First-principles data

We ran revPBE on MnSi2 (space group I4/mmm) and found that its density of states within about 0.2 eV of the Fermi energy is 0.278 states/eV per atom, its mean Fermi speed is 4.212 10⁵ m/s, its spin polarization near the Fermi level is 72.95 % and its highest spin moment of any atom is 1.023 Bohr magnetons.
We ran PBE+D3(BJ) on an atomically thin sheet of BiSb$_3$Te$_6$ (remark: doubtful) and found that its hole effective mass m$_h$* harmonically averaged over directions is 0.437 m0.
When orthorhombic In$_2$TeS (space group No. 46) (at 3 GPa) is calculated with PET-OMat-S (machine-learned potential), the average volume per atom is 27.3 Å^3/atom.
We ran PBE on hexagonal Pd$_2$CuSn (space group No. 187) and found that its E$_f$ is -0.08 eV per atom.
When HgCdC2O6 (space group R-3) (+1.5% biaxial strain in the (0001) plane) is calculated with PBE, the average volume per atom is 12.6 Å^3/atom.
We ran PBE on cubic Ho$_3$Tb$_5$Ni$_2$Tl$_2$ (space group No. 216) and found that its E$_f$ is -0.31 eV per atom.
When monoclinic Ga$_5$Al$_3$P$_4$As$_4$ (space group No. 8) is calculated with r²SCAN, the average volume per atom is 21.6 Å^3/atom.
When Ta3Ti2V2C7 (space group R-3m) (+1.5% biaxial strain in the (11-20) plane) is calculated with PBEsol, the density of states within about 0.4 eV of the Fermi energy is 0.365 states/eV per atom, the energy difference ΔE with respect to the unstrained lattice is 9.035 meV/atom and the average in-plane normal stress (+ tensile, − compressive) is 9.469 GPa.
We ran r2SCAN+rVV10 on B5Al3N8 (space group P3m1) and found that its calculated lowest direct bandgap is 5.825 eV.
When hexagonal BeHfSi (space group No. 194) is calculated with r2SCAN+rVV10 (remark: doubtful: it includes the strain energy of another functional's geometry), the E$_f$ is -0.70 eV per atom.
When unstrained Se (hexagonal, P3121) is measured, the static permittivity is 8.5 (300 K). When trigonal Se (space group P3221) (+0.5% biaxial strain in the (0001) plane) is calculated with PBE+D3(BJ) (remark: doubtful), the static k value is 25.4.
When rutile-type RuO$_2$ (+1% biaxial strain in the (001) plane) is calculated with PBEsol, the strain perpendicular to the (001) plane is -0.752 %.
We ran PBE on KNaTa2O6 (space group P4/mmm) (-2.4% biaxial strain in the (110) plane) and found that its average volume per atom is 12.4 Å^3/atom.
When tetragonal LiBiTi$_2$O$_6$ (space group No. 123) is calculated with SevenNet-0+D3(BJ) (machine-learned potential), the bulk modulus K is 185 GPa.
When tetragonal CdLiBi (space group No. 129) is calculated with PBEsol, the E$_f$ is -0.23 eV per atom.
Experimentally, AlPO4 (P3221) has a formation enthalpy of -1734 kJ/mol (hexagonal, 298.15 K). When berlinite (AlPO$_4$) (space group No. 154) is calculated with SevenNet-0 (machine-learned potential), the E$_f$ is -2.70 eV per atom.
We ran PBEsol on rhombohedral Ag$_4$AsF (space group No. 166) and found that its average volume per atom is 16.6 Å^3/atom.
When CrGeO3 (space group R-3) is calculated with LDA, the highest spin moment of any atom is 2.262 Bohr magnetons.
When CsMn2O3 (space group R-3m) is calculated with r²SCAN, the highest spin moment of any atom is 4.460 Bohr magnetons.
When trigonal InAlN$_2$ (space group No. 156) (at 5 GPa) is calculated with PBEsol, the change in cell volume is -2.874 %.
When orthorhombic Hf$_2$SnSe$_6$ (space group No. 71) (at 2 GPa) is calculated with MACE-MPA-0 (machine-learned potential), the average volume per atom is 23.3 Å^3/atom.
We ran PBEsol on orthorhombic SiGe (space group No. 51) and found that its unit-cell edge length a is 3.926 Å, its cell length b is 3.935 Å, its unit-cell parameter c is 5.552 Å, its ρ is 3.900 g/cm3, its mean nearest-neighbour distance is 2.388 Å and its min. NN distance for Si is 2.369 Å.
When Sr2NbTiO6 (space group P4/mmm) (+0.5% biaxial strain in the (001) plane) is calculated with PW91, the density of states within about 0.2 eV of the Fermi energy is 0.215 states/eV per atom.
When monoclinic WGeSi (space group No. 8) (+3% uniaxial strain along [010]) is calculated with r²SCAN, the unit-cell edge length a is 12.18 Å, the cell length b is 4.763 Å, the unit-cell parameter c is 4.593 Å, the ρ is 10.82 g/cm3, the mean nearest-neighbour distance is 2.609 Å and the minimum first-shell distance around W is 2.609 Å.
When monoclinic ZnSnO$_2$ (space group No. 11) is calculated with PBEsol+D3 (remark: doubtful: it includes the strain energy of another functional's geometry), the E$_f$ is -1.28 eV per atom.
We ran PBE on rhombohedral BiSbCr$_2$O$_6$ (space group No. 146) and found that its average volume per atom is 12.9 Å^3/atom.
When rhombohedral K$_4$BiVCl$_{12}$ (space group No. 166) is calculated with PBEsol, the unit-cell edge length a is 7.044 Å, the unit-cell parameter c is 34.22 Å, the ρ is 2.851 g/cm3 and the mean nearest-neighbour distance is 2.661 Å.
When monoclinic Cs$_4$V$_2$O$_5$ (space group No. 15) is calculated with r²SCAN, the highest spin moment of any atom is 1.660 Bohr magnetons.
When ScLuO3 (space group P3m1) is calculated with GW (G0W0@PBE) (remark: doubtful), the calculated energy band gap is 4.55 eV.
When orthorhombic ZrSiO$_4$ (space group No. 26) is calculated with r²SCAN (remark: doubtful), the average electron effective mass is 1.54 m0.
We ran PBEsol on rhombohedral Fe$_2$Co$_3$Mn$_3$ (space group No. 166) and found that its E$_f$ is 0.11 eV per atom.
When tetragonal Cu$_2$CdTiTe$_4$ (space group No. 121) (-0.5% uniaxial strain along [110]) is calculated with PBE, the energy difference ΔE with respect to the unstrained lattice is 0.101 meV/atom and the stress along the uniaxial loading direction (positive for tension) is -0.199 GPa.